Relaxed structures from a DFT study of Ni on Ge's site at the 90° Shockley partial in Ge (Fd-3m)

They can include metastable forms and reference structures, such as a clean host or a free molecule. Learned potentials proposed many of the starting structures, and made any amorphous part.

The defect in the dipole's cell (Ge575Ni, charge -1, net moment 1 μB), relaxed in r2SCAN:
576
Lattice="19.6666 -19.7399 -0.006 21.9507 19.7399 -0.0039 0 0 16.0607" pbc="T T T"
Ge 17.173 -13.567 0.042
Ge 24.102 -13.56 0.038
Ge 19.487 -12.743 0.033
Ge 26.369 -12.69 0.028
Ge 12.453 -10.285 0.031
Ge 14.792 -9.45 -0.005
Ge 10.13 -6.04 0.047
Ge 32.069 6.049 0.046
Ge 34.402 6.948 0.044
Ge 27.414 9.455 -0.004
Ge 29.753 10.291 0.029
Ge 15.811 12.737 0.001
Ge 22.705 12.746 0.032
Ge 18.087 13.578 0.028
Ge 25.018 13.567 0.043
Ge 21.93 -16.857 0.094
Ge 17.268 -16.03 0.081
Ge 7.798 -6.944 0.052
Ge 10.119 -3.517 0.069
Ge 33.167 -2.99 0.089
Ge 5.269 -2.869 0.11
Ge 36.905 2.871 0.087
Ge 9.039 3.029 0.114
Ge 32.074 3.526 0.067
Ge 4.534 3.727 0.098
Ge 17.975 16.031 0.075
Ge 24.912 16.029 0.086
Ge 20.249 16.869 0.083
Ge 39.553 -0.416 0.15
Ge 2.575 0.422 0.193
Ge 37.157 0.401 0.183
Ge 4.932 -0.409 0.264
Ge 9.488 0.651 0.547
Ge 32.697 -0.616 0.553
Ge 30.342 -0.658 1.541
Ge 11.866 0.668 1.49
Ge 16.456 -0.413 1.764
Ge 23.405 -0.406 1.837
Ge 18.82 0.414 1.827
Ge 25.763 0.421 1.784
Ge 29.775 -10.225 1.938
Ge 32.088 -7.092 1.937
Ge 25.228 -6.992 1.943
Ge 20.665 -6.163 1.943
Ge 27.527 -6.189 1.921
Ge 27.588 -3.751 1.887
Ge 20.778 -3.7 1.903
Ge 13.732 -3.628 1.897
Ge 29.897 -3.041 1.872
Ge 16.136 -2.862 1.891
Ge 23.11 -2.859 1.895
Ge 19.105 2.868 1.888
Ge 26.077 2.871 1.901
Ge 12.308 3.05 1.862
Ge 28.477 3.64 1.909
Ge 21.439 3.707 1.9
Ge 14.622 3.757 1.876
Ge 14.678 6.198 1.917
Ge 21.545 6.17 1.94
Ge 16.976 7.009 1.935
Ge 10.12 7.101 1.937
Ge 12.433 10.235 1.944
Ge 20.655 -13.566 2.047
Ge 15.99 -12.747 2.045
Ge 22.949 -12.735 2.038
Ge 15.969 -10.273 2.008
Ge 22.914 -10.279 1.993
Ge 18.298 -9.455 1.994
Ge 11.287 -9.423 2.04
Ge 25.205 -9.437 1.982
Ge 18.335 -6.989 1.952
Ge 11.303 -6.912 2.042
Ge 34.353 -6.233 2.03
Ge 13.663 -6.114 1.957
Ge 28.543 6.124 1.963
Ge 7.849 6.255 2.047
Ge 30.902 6.923 2.042
Ge 23.876 6.995 1.952
Ge 30.917 9.433 2.041
Ge 16.991 9.458 1.97
Ge 23.906 9.461 1.993
Ge 19.286 10.29 1.989
Ge 26.236 10.28 2.007
Ge 19.241 12.746 2.029
Ge 26.209 12.754 2.045
Ge 21.535 13.574 2.042
Ge 18.464 -16.852 2.096
Ge 20.758 -16.024 2.091
Ge 13.665 -13.587 2.062
Ge 6.584 -6.144 2.065
Ge 34.286 -3.8 2.086
Ge 6.503 -3.669 2.103
Ge 36.511 -2.882 2.101
Ge 8.824 -2.767 2.116
Ge 33.375 2.78 2.113
Ge 5.685 2.896 2.115
Ge 35.693 3.677 2.092
Ge 7.908 3.824 2.11
Ge 21.422 16.032 2.085
Ge 23.716 16.857 2.098
Ge 1.44 -0.42 2.18
Ge 40.693 0.42 2.157
Ge 36.141 -0.43 2.272
Ge 6.047 0.444 2.293
Ge 8.428 -0.324 2.482
Ge 33.766 0.34 2.489
Ge 12.935 -0.31 3.574
Ge 29.281 0.315 3.609
Ge 15.337 0.427 3.748
Ge 19.935 -0.417 3.846
Ge 26.885 -0.416 3.767
Ge 28.628 -9.444 3.947
Ge 28.632 -7.025 3.932
Ge 30.947 -6.321 3.932
Ge 24.117 -6.147 3.945
Ge 30.948 -3.919 3.901
Ge 17.284 -3.697 3.907
Ge 24.223 -3.688 3.906
Ge 19.645 -2.872 3.907
Ge 26.541 -2.863 3.885
Ge 12.561 -2.76 3.897
Ge 22.288 0.428 3.851
Ge 29.649 2.769 3.906
Ge 15.673 2.874 3.876
Ge 22.569 2.883 3.908
Ge 17.992 3.701 3.899
Ge 24.929 3.707 3.914
Ge 11.258 3.932 3.896
Ge 18.09 6.163 3.939
Ge 11.262 6.334 3.932
Ge 13.577 7.036 3.932
Ge 19.493 -12.738 4.049
Ge 26.369 -12.69 4.042
Ge 12.454 -10.283 4.047
Ge 19.462 -10.275 4.007
Ge 26.338 -10.256 3.994
Ge 14.793 -9.449 4.011
Ge 21.773 -9.447 3.996
Ge 14.825 -6.964 3.97
Ge 21.806 -6.986 3.956
Ge 17.179 -6.164 3.954
Ge 25.03 6.174 3.957
Ge 20.404 6.995 3.953
Ge 27.383 6.975 3.974
Ge 13.579 9.454 3.952
Ge 20.43 9.456 3.992
Ge 27.412 9.459 4.013
Ge 15.867 10.271 3.99
Ge 22.742 10.283 4.005
Ge 29.751 10.293 4.047
Ge 15.832 12.705 4.036
Ge 22.704 12.747 4.044
Ge 18.1 13.571 4.048
Ge 21.928 -16.857 4.107
Ge 17.283 -16.021 4.1
Ge 17.181 -13.559 4.059
Ge 24.101 -13.56 4.052
Ge 7.796 -6.942 4.068
Ge 10.13 -6.04 4.063
Ge 10.119 -3.516 4.084
Ge 33.167 -3.013 4.117
Ge 5.268 -2.868 4.122
Ge 36.927 2.879 4.113
Ge 9.039 3.028 4.129
Ge 32.089 3.526 4.087
Ge 4.532 3.727 4.111
Ge 32.074 6.049 4.062
Ge 34.407 6.952 4.062
Ge 25.017 13.567 4.056
Ge 17.996 16.024 4.101
Ge 24.911 16.029 4.099
Ge 20.266 16.865 4.108
Ge 39.619 -0.413 4.193
Ge 2.567 0.42 4.196
Ge 37.266 0.419 4.25
Ge 4.927 -0.409 4.27
Ge 32.724 -0.638 4.575
Ge 9.485 0.65 4.562
Ge 30.355 -0.655 5.537
Ge 11.863 0.667 5.506
Ge 16.459 -0.413 5.784
Ge 25.775 0.422 5.801
Ge 27.532 -6.183 5.935
Ge 20.78 -3.698 5.918
Ge 27.594 -3.743 5.899
Ge 13.732 -3.627 5.913
Ge 29.907 -3.038 5.889
Ge 16.137 -2.862 5.909
Ge 23.112 -2.856 5.909
Ge 23.414 -0.404 5.852
Ge 18.823 0.416 5.851
Ge 19.104 2.871 5.906
Ge 26.082 2.873 5.915
Ge 12.307 3.049 5.878
Ge 28.485 3.638 5.922
Ge 21.439 3.708 5.922
Ge 14.621 3.755 5.893
Ge 14.678 6.195 5.936
Ge 15.971 -10.272 6.023
Ge 22.917 -10.275 6.009
Ge 29.775 -10.225 5.952
Ge 18.3 -9.454 6.01
Ge 25.208 -9.433 5.997
Ge 32.087 -7.086 5.95
Ge 18.336 -6.988 5.967
Ge 25.231 -6.987 5.957
Ge 20.666 -6.161 5.959
Ge 34.359 -6.243 6.046
Ge 13.663 -6.113 5.973
Ge 28.546 6.123 5.976
Ge 21.544 6.171 5.959
Ge 16.979 7.002 5.955
Ge 23.875 6.995 5.971
Ge 10.119 7.101 5.951
Ge 16.996 9.448 5.995
Ge 23.905 9.463 6.01
Ge 12.432 10.239 5.957
Ge 19.289 10.285 6.005
Ge 26.235 10.281 6.025
Ge 19.249 12.74 6.048
Ge 18.476 -16.848 6.116
Ge 20.767 -16.019 6.109
Ge 13.669 -13.588 6.079
Ge 20.661 -13.562 6.063
Ge 15.993 -12.746 6.062
Ge 22.953 -12.731 6.054
Ge 11.288 -9.422 6.057
Ge 11.303 -6.911 6.058
Ge 6.582 -6.141 6.08
Ge 34.296 -3.813 6.109
Ge 6.5 -3.667 6.118
Ge 36.52 -2.887 6.115
Ge 8.822 -2.767 6.131
Ge 33.383 2.771 6.133
Ge 5.682 2.895 6.13
Ge 35.7 3.677 6.112
Ge 7.905 3.823 6.124
Ge 7.848 6.255 6.062
Ge 30.906 6.92 6.059
Ge 30.918 9.432 6.055
Ge 26.207 12.755 6.061
Ge 21.542 13.57 6.06
Ge 21.433 16.027 6.107
Ge 23.724 16.856 6.116
Ge 1.471 -0.418 6.204
Ge 40.745 0.429 6.19
Ge 36.168 -0.432 6.284
Ge 6.037 0.442 6.306
Ge 8.422 -0.324 6.496
Ge 33.793 0.331 6.506
Ge 12.932 -0.31 7.589
Ge 29.313 0.323 7.627
Ge 26.913 -0.414 7.779
Ge 15.332 0.426 7.763
Ge 28.636 -7.022 7.946
Ge 30.95 -6.312 7.947
Ge 30.963 -3.91 7.919
Ge 17.289 -3.696 7.923
Ge 24.227 -3.684 7.919
Ge 19.651 -2.871 7.924
Ge 26.545 -2.859 7.898
Ge 12.559 -2.76 7.912
Ge 19.953 -0.416 7.867
Ge 22.317 0.425 7.879
Ge 29.664 2.776 7.919
Ge 15.672 2.873 7.893
Ge 22.578 2.882 7.926
Ge 17.991 3.7 7.918
Ge 24.94 3.7 7.934
Ge 11.256 3.934 7.911
Ge 11.261 6.336 7.947
Ge 13.576 7.041 7.947
Ge 19.464 -10.274 8.022
Ge 26.34 -10.254 8.009
Ge 14.794 -9.448 8.027
Ge 21.774 -9.445 8.011
Ge 28.63 -9.441 7.962
Ge 14.827 -6.963 7.985
Ge 21.809 -6.984 7.971
Ge 17.181 -6.163 7.97
Ge 24.12 -6.144 7.96
Ge 18.091 6.16 7.959
Ge 25.034 6.169 7.975
Ge 20.403 6.996 7.97
Ge 27.387 6.969 7.991
Ge 13.576 9.461 7.968
Ge 20.431 9.457 8.01
Ge 27.413 9.456 8.028
Ge 15.866 10.274 8.008
Ge 22.743 10.284 8.023
Ge 21.931 -16.856 8.126
Ge 17.285 -16.02 8.116
Ge 17.184 -13.559 8.075
Ge 24.102 -13.559 8.068
Ge 19.495 -12.736 8.065
Ge 26.37 -12.689 8.058
Ge 12.455 -10.284 8.063
Ge 7.796 -6.941 8.082
Ge 10.129 -6.038 8.077
Ge 10.117 -3.515 8.099
Ge 33.188 -3.019 8.136
Ge 5.269 -2.868 8.141
Ge 36.932 2.874 8.132
Ge 9.037 3.029 8.144
Ge 32.104 3.517 8.116
Ge 4.534 3.728 8.128
Ge 32.078 6.042 8.077
Ge 34.408 6.951 8.078
Ge 29.751 10.296 8.059
Ge 15.83 12.709 8.06
Ge 22.706 12.746 8.064
Ge 18.101 13.567 8.06
Ge 25.018 13.568 8.075
Ge 17.998 16.016 8.119
Ge 24.913 16.03 8.119
Ge 20.266 16.863 8.121
Ge 39.634 -0.413 8.199
Ge 2.575 0.422 8.226
Ge 4.931 -0.408 8.295
Ge 37.292 0.416 8.258
Ge 32.803 -0.637 8.613
Ge 9.482 0.651 8.576
Ge 30.423 -0.655 9.538
Ge 11.861 0.668 9.52
Ge 16.456 -0.413 9.796
Ge 25.846 0.411 9.844
Ge 27.533 -6.18 9.948
Ge 20.788 -3.697 9.935
Ge 27.6 -3.741 9.908
Ge 13.732 -3.627 9.928
Ge 29.908 -3.026 9.901
Ge 16.137 -2.862 9.923
Ge 23.126 -2.856 9.929
Ge 23.458 -0.407 9.882
Ge 18.819 0.415 9.861
Ge 19.105 2.869 9.921
Ge 26.101 2.868 9.936
Ge 12.306 3.049 9.893
Ge 28.502 3.627 9.947
Ge 21.44 3.709 9.935
Ge 14.62 3.756 9.907
Ge 14.677 6.197 9.949
Ge 15.97 -10.275 10.038
Ge 22.918 -10.276 10.024
Ge 29.775 -10.221 9.968
Ge 18.3 -9.455 10.025
Ge 25.208 -9.432 10.012
Ge 32.086 -7.075 9.97
Ge 18.338 -6.988 9.983
Ge 25.234 -6.987 9.972
Ge 20.67 -6.16 9.974
Ge 13.664 -6.113 9.988
Ge 28.553 6.116 9.993
Ge 21.545 6.171 9.974
Ge 16.977 7.004 9.972
Ge 23.876 6.996 9.985
Ge 10.119 7.104 9.967
Ge 16.994 9.451 10.013
Ge 23.906 9.462 10.025
Ge 12.43 10.248 9.973
Ge 19.288 10.288 10.023
Ge 26.236 10.28 10.039
Ge 18.472 -16.852 10.134
Ge 20.763 -16.021 10.126
Ge 13.666 -13.602 10.092
Ge 20.659 -13.564 10.079
Ge 15.989 -12.751 10.076
Ge 22.952 -12.732 10.07
Ge 11.289 -9.419 10.07
Ge 11.303 -6.909 10.072
Ge 34.355 -6.224 10.066
Ge 6.584 -6.143 10.096
Ge 6.502 -3.668 10.135
Ge 36.504 -2.895 10.117
Ge 8.823 -2.767 10.147
Ge 33.392 2.678 10.141
Ge 5.684 2.897 10.147
Ge 35.681 3.657 10.124
Ge 7.907 3.826 10.141
Ge 7.849 6.258 10.078
Ge 30.906 6.93 10.065
Ge 30.918 9.437 10.065
Ge 19.245 12.743 10.067
Ge 26.209 12.754 10.077
Ge 21.538 13.572 10.077
Ge 21.429 16.03 10.124
Ge 23.721 16.858 10.135
Ge 34.261 -3.794 10.172
Ge 1.457 -0.418 10.229
Ge 40.721 0.422 10.217
Ge 36.178 -0.44 10.263
Ge 6.043 0.444 10.327
Ge 8.425 -0.324 10.514
Ge 33.817 0.205 10.655
Ge 12.931 -0.31 11.603
Ge 29.5 0.291 11.696
Ge 27.019 -0.438 11.821
Ge 15.332 0.427 11.777
Ge 30.986 -3.859 11.935
Ge 17.288 -3.697 11.937
Ge 24.24 -3.686 11.938
Ge 19.65 -2.872 11.936
Ge 26.569 -2.87 11.922
Ge 12.56 -2.76 11.927
Ge 19.944 -0.417 11.873
Ge 22.304 0.425 11.877
Ge 29.699 2.769 11.942
Ge 15.672 2.873 11.906
Ge 22.578 2.882 11.937
Ge 17.991 3.7 11.931
Ge 24.94 3.703 11.943
Ge 11.257 3.934 11.926
Ge 19.461 -10.277 12.037
Ge 26.343 -10.249 12.024
Ge 14.795 -9.446 12.041
Ge 21.773 -9.447 12.026
Ge 28.633 -9.429 11.976
Ge 14.828 -6.962 11.999
Ge 21.811 -6.985 11.986
Ge 28.643 -7.006 11.96
Ge 30.953 -6.272 11.959
Ge 17.182 -6.163 11.984
Ge 24.124 -6.146 11.977
Ge 18.091 6.16 11.974
Ge 25.034 6.17 11.987
Ge 11.261 6.336 11.962
Ge 13.575 7.04 11.961
Ge 20.403 6.997 11.985
Ge 27.388 6.97 12.002
Ge 13.575 9.46 11.98
Ge 20.43 9.458 12.026
Ge 27.414 9.456 12.042
Ge 15.863 10.277 12.025
Ge 22.743 10.284 12.037
Ge 21.931 -16.856 12.142
Ge 17.273 -16.029 12.132
Ge 17.177 -13.566 12.089
Ge 24.104 -13.557 12.084
Ge 19.489 -12.74 12.08
Ge 26.371 -12.685 12.073
Ge 12.458 -10.279 12.075
Ge 7.797 -6.943 12.098
Ge 10.13 -6.039 12.093
Ge 10.118 -3.516 12.115
Ge 33.127 -2.735 12.088
Ge 36.918 2.859 12.14
Ge 32.113 3.552 12.081
Ge 4.535 3.729 12.144
Ge 32.082 6.062 12.076
Ge 34.409 6.959 12.085
Ge 29.753 10.292 12.075
Ge 15.822 12.714 12.073
Ge 22.705 12.747 12.079
Ge 18.093 13.573 12.079
Ge 25.018 13.568 12.09
Ge 17.985 16.025 12.124
Ge 24.912 16.029 12.134
Ge 20.258 16.864 12.139
Ge 5.269 -2.868 12.157
Ge 39.601 -0.417 12.236
Ge 2.574 0.422 12.242
Ge 9.038 3.029 12.16
Ge 4.931 -0.408 12.31
Ge 37.234 0.393 12.282
Ni 32.519 -0.504 12.473
Ge 9.485 0.651 12.593
Ge 11.863 0.668 13.536
Ge 30.532 -0.665 13.73
Ge 16.455 -0.413 13.809
Ge 25.811 0.41 13.813
Ge 27.607 -3.752 13.942
Ge 20.783 -3.7 13.947
Ge 13.732 -3.627 13.943
Ge 29.911 -3.028 13.939
Ge 16.136 -2.862 13.937
Ge 23.12 -2.859 13.938
Ge 23.434 -0.408 13.871
Ge 18.819 0.415 13.873
Ge 19.105 2.868 13.934
Ge 26.097 2.864 13.941
Ge 12.307 3.05 13.908
Ge 28.499 3.63 13.947
Ge 21.439 3.708 13.947
Ge 14.621 3.757 13.922
Ge 22.916 -10.278 14.039
Ge 29.774 -10.22 13.981
Ge 18.296 -9.459 14.039
Ge 25.207 -9.435 14.028
Ge 32.077 -7.077 13.97
Ge 18.335 -6.991 13.997
Ge 25.233 -6.991 13.989
Ge 20.667 -6.164 13.988
Ge 27.532 -6.187 13.969
Ge 13.664 -6.113 14.002
Ge 28.552 6.117 14.004
Ge 14.677 6.197 13.964
Ge 21.545 6.171 13.987
Ge 16.977 7.004 13.986
Ge 23.876 6.996 13.998
Ge 10.119 7.105 13.981
Ge 16.993 9.451 14.026
Ge 23.906 9.462 14.039
Ge 12.429 10.247 13.983
Ge 19.286 10.29 14.038
Ge 18.469 -16.852 14.146
Ge 20.762 -16.022 14.14
Ge 13.652 -13.604 14.102
Ge 20.657 -13.565 14.093
Ge 15.98 -12.758 14.09
Ge 22.951 -12.734 14.084
Ge 15.965 -10.28 14.053
Ge 11.288 -9.422 14.085
Ge 11.304 -6.911 14.088
Ge 34.326 -6.181 14.052
Ge 6.584 -6.144 14.111
Ge 34.23 -3.728 14.061
Ge 36.485 -2.884 14.128
Ge 33.326 2.765 14.137
Ge 35.668 3.651 14.129
Ge 7.849 6.257 14.092
Ge 30.909 6.92 14.08
Ge 30.919 9.43 14.083
Ge 26.236 10.28 14.053
Ge 19.243 12.746 14.08
Ge 26.209 12.754 14.091
Ge 21.538 13.571 14.092
Ge 21.425 16.028 14.136
Ge 23.718 16.856 14.149
Ge 6.503 -3.669 14.15
Ge 8.823 -2.767 14.162
Ge 1.457 -0.42 14.243
Ge 40.722 0.424 14.228
Ge 5.685 2.896 14.162
Ge 7.908 3.825 14.156
Ge 35.987 -0.456 14.252
Ge 6.044 0.444 14.341
Ge 33.481 0.277 14.38
Ge 8.427 -0.324 14.529
Ge 12.933 -0.31 15.618
Ge 29.271 0.307 15.666
Ge 26.882 -0.426 15.822
Ge 15.333 0.426 15.792
Ge 19.649 -2.873 15.95
Ge 26.539 -2.872 15.932
Ge 12.56 -2.76 15.941
Ge 19.943 -0.418 15.885
Ge 22.303 0.425 15.885
Ge 15.672 2.873 15.921
Ge 22.576 2.881 15.949
Ge 17.991 3.699 15.945
Ge 11.258 3.935 15.941
Ge 26.339 -10.256 16.04
Ge 21.77 -9.45 16.041
Ge 28.629 -9.444 15.994
Ge 14.825 -6.965 16.014
Ge 21.805 -6.989 16.001
Ge 28.634 -7.026 15.98
Ge 30.95 -6.325 15.982
Ge 17.18 -6.165 15.999
Ge 24.116 -6.15 15.991
Ge 30.956 -3.927 15.955
Ge 17.287 -3.697 15.951
Ge 24.222 -3.691 15.953
Ge 29.641 2.761 15.961
Ge 24.938 3.702 15.952
Ge 18.091 6.159 15.987
Ge 25.034 6.17 16
Ge 11.261 6.337 15.976
Ge 13.576 7.042 15.975
Ge 20.403 6.996 15.999
Ge 27.388 6.97 16.015
Ge 13.574 9.462 15.992
Ge 20.431 9.457 16.039
Ge 15.857 10.294 16.027
Ge 19.459 -10.28 16.052
Ge 22.743 10.284 16.052
